First-principles data

Q: What does r2SCAN+rVV10 give for KHgAu(CN)3 (space group C2/m, #12)?
A: The E_form is 0.10 eV per atom.

Task: estimate the r2SCAN meta-GGA result for KB5C (space group I4/mmm, #139).
Answer: cell volume per atom 10.0 Å³/atom